Simulation summary

DFT-r2SCAN run on AuSi4Sb2 (C2/m), (001) in-plane biaxial strain of +2% finished: longest center-to-vertex distance in the Sb coordination polyhedron = 3.113 Å, lattice strain Δd/d_0 of the (001) planes = -1.083 %
AM05 run on NaTi2O4 (Fd-3m) (remark: doubtful: it includes the strain energy of another functional's geometry) finished: E − E(Pnma) = 8.82 meV per atom
DFT-r2SCAN run on BaScO6I (P312) finished: cell volume per atom = 16 Å³ per atom
PBEsol+DMFT run on TiCuAgF8 (P3m1), at 16 GPa finished: highest long-lived on-site d-electron moment in the paramagnetic (PM) phase = 0.976 μ_B, maximum equal-time d-shell moment = 0.992 μ_B, ratio of the quasiparticle effective mass to the band mass = 1.000